DFT results

compound	system	functional	remark	net charge on O from ground-state IAO population analysis [e]
HfO2/SiO2 on Si(001)	O atom (bonded to 2 Si at 1.62 to 1.69 Å with an angle of 140°; 3.4 Å from the defect's centre; 1.0 Å into the amorphous SiO2 from the Si/SiO2 interface at the channel's upper face) at a Si dangling bond (backed by three Si) (charge -1; 0.2 Å into the Si from the Si/SiO2 interface at the channel's upper face) in a stack	HSE06	one small model of the interface	-0.91
SiO2 on Si(001) (model 2)	O atom (bonded to 2 Si at 1.62 to 1.67 Å with an angle of 119°; 1.4 Å from the defect's centre; 1.3 Å into the Si from the interface) at a regular Si-Si bond with added H and NH2 (charge 0; 0.4 Å into the Si from the interface) in a stack	HSE06	one small model of the interface	-0.91
SiO2 on Si0.5Ge0.5(001) strained to Si	O atom (bonded to 1 H at 0.96 Å and 1 Si at 1.61 Å with an angle of 121°; 5.3 Å into the amorphous SiO2 from the interface) in a stack	HSE06	one small model of the interface; the alloy is an ordered stand-in	-0.86
orthorhombic Hf0.5Zr0.5O2(100) film on an amorphous SiO2 substrate	O atom (bonded to 2 Zr at 2.04 to 2.25 Å and 2 Hf at 2.24 to 2.28 Å; 2.3 Å from the defect's centre; 2.4 Å into the orthorhombic Hf0.5Zr0.5O2 from the interface) at an O vacancy (charge 0; 3.0 Å into the orthorhombic Hf0.5Zr0.5O2 from the interface) in a stack	HSE06	one small model of the interface; the alloy is an ordered stand-in	-0.79